compound & symmetry & case & functional & remark & isotropic ¹³C hyperfine coupling a [MHz] & axial ¹³C hyperfine coupling b (A∥ = a + 2b) [MHz] \\
\hline
4H-SiC & P63mc & interstitial Ti, 4H polytype, charge +1, spin 3/2, about C3v symmetry, nucleus: C with 4 Si at 1.88 to 1.89 Å, 5.0 Å from the atom with the most spin, mean of 3 alike & r2SCAN on HSE06 geometries & in a test radical the isotropic part was over 25% off the all-electron value & 5.34 & 0.29 \\